{"formula": "GaAl3P4", "sg": "P-43m", "case": "Na on Al's site, an ordered alloy", "xc": "DD-RSH-CAM", "distance from the Na atom to its nearest neighbour, Al (charge +3) [Å]": 2.59, "displacement of the Na atom from the lattice site (charge +3) [Å]": 2.13, "distance from the Na atom to its nearest neighbour, P (charge +1) [Å]": 2.68, "displacement of the Na atom from the lattice site (charge +1) [Å]": 0.16, "distance from the Na atom to its nearest neighbour, P (charge 0) [Å]": 2.62, "displacement of the Na atom from the lattice site (charge 0) [Å]": 0.25}